Simulation summary

| Crystal | Case | Method | CN_eff(Ni) | Average bond length of Ni [Å] | CN_eff(Hf) | Average bond length of Hf [Å] | CN_eff(O) | Average bond length of O [Å] |
|---|---|---|---|---|---|---|---|---|
| Ni:HfO₂ in the non-polar Pbcn phase, with Ni on 6.25% of cation sites and compensating V_O on 3.12% of O sites | fully relaxed Hf₃₀Ni₂O₆₂ supercell, one special quasi-random structure | r2SCAN+rVV10 | 4.9 | 2.022 | 5.7 | 2.075 | 2.9 | 2.074 |
| Ni-doped m-HfO₂ (P21/c), 3.12 cat% Ni, with 1.56% compensating O vacancies | fully relaxed Hf₃₁NiO₆₃ supercell, one special quasi-random structure | r2SCAN+rVV10 | 5.2 | 2.082 | 6.7 | 2.122 | 3.4 | 2.122 |